According to r2SCAN, CuCo8NbTi2 (Pmm2) ((001)-plane biaxial strain: +1%) has a density of states within about 0.4 eV of the Fermi level of 1.300 states/eV per atom, an energy relative to the unstrained cell of 2.589 meV/atom and a mean in-plane stress, positive in tension of 3.561 GPa.
According to PBE, Nb3Cr2N5 (C2/m) (+3.6% biaxial strain in the (100) plane, other dimensions held) has a calculated band gap of 0.00 eV.
At the PBE+D3(BJ) level, BiSbSeTe2 (C2/m) ((100)-plane biaxial strain: -3%) shows an energy relative to the unstrained cell of 13.86 meV/atom and a mean in-plane stress, positive in tension of -2.416 GPa.
According to PBEsol, GeSiO4 (P21/c) (-0.5% [010] uniaxial strain) has a calculated band gap of 3.01 eV.
At the PBEsol level, Ti3MoSi8 (C222) (-0.5% biaxial strain in the (001) plane) shows a density of states within about 0.4 eV of the Fermi level of 0.321 states/eV per atom, an energy relative to the unstrained cell of 0.909 meV/atom and a mean in-plane stress, positive in tension of -1.873 GPa.
At the PBEsol level, MnYSi (P4/nmm) shows a formation energy of -0.62 eV/atom.
At the rev-vdW-DF2 level, PtWSe2Te2 (Pm) shows a density of states within about 0.2 eV of the Fermi level of 0.419 states/eV per atom.
According to SevenNet-l3i5+D3(BJ) (machine-learned potential), Sr3HfTiO7 (I4mm) (+2.4% biaxial strain in the (001) plane) has a volume of 14.4 Å³/atom.
At the WC level, AlGa2ScO6 (R3) shows a calculated smallest direct gap of 3.948 eV.
At the PBEsol level, CrVB7C (Pm) shows a lattice constant a of 4.724 Å, a lattice constant b of 2.821 Å, a lattice constant c of 5.458 Å, a density of 4.353 g/cm³, a mean distance to the nearest neighbour of 1.790 Å and a β of the conventional cell of 90.58 °.
At the PBE level, TaSi2C3 (P3m1) (ε = +3% along [0001], all other strain components zero) shows a density of states within about 0.2 eV of the Fermi level of 0.412 states/eV per atom.
According to HSE06, Ga2AlSbAs2 (P3m1) ((10-10)-plane biaxial strain: +2%) (remark: doubtful: the step to a band edge, which was taken from another method's bands, may not hold here) has a calculated band gap of 0.16 eV.
At the r2SCAN level, Ga2InNAs2 (P3m1) shows a volume of 20.6 Å³/atom.
At the r2SCAN+rVV10 level, Pb4SSe3 (Pmm2) shows an electron effective mass of 0.16 m_e.
According to PBE, PbCs2GeI6 (P4/mmm) has a hole mass (harmonic mean over directions) of 0.114 m_e.
At the optB88-vdW level, Ni3Ru3ZrSc (P-4m2) (ε = +1.6% along [110], all other strain components zero) shows a density of states within about 0.2 eV of the Fermi level of 1.007 states/eV per atom.
According to r2SCAN, TaAlPb2O6 (P4/mmm) (remark: doubtful) has an electron effective mass of 0.44 m_e.
According to rev-vdW-DF2, Sn2Ge2SeS2Te (Pm) (-0.8% [001] uniaxial strain) has a volume of 25.8 Å³/atom.
At the PBE+D3(BJ) level, ReTaS2Se2 (P3m1) shows a magnetic moment of 0.03 μB/atom.
According to PBEsol, FeCo (R-3m) (remark: doubtful) has a density of states within about 0.2 eV of the Fermi level of 1.119 states/eV per atom and a spin polarisation near the Fermi level of -56.35 %.
According to LDA, Sn3Cd3Cu2O8 (C2) has a calculated smallest direct gap of 0.705 eV.
According to GFN1-xTB (tight binding), PbSi5C2Ge4 (Cm) has a lowest optical phonon at the zone centre (negative if imaginary) of 61.33 cm⁻¹.
At the PBE level, Sn2PbCaO6 (Amm2) (under 2 GPa) (remark: doubtful) shows a hole mass (harmonic mean over directions) of 1.504 m_e.
According to PBE, NaBiS2 (P4/mmm) has a volume of 23.3 Å³/atom.